Computed values

- CH4 on clean ZrN(100), adsorbed as the whole molecule, 0.73 per square nanometre: r²SCAN+rVV10 (remark: the program warned about an electronic state) adsorbate net charge from Bader analysis -0.04 e, work function change upon adsorption -0.11 eV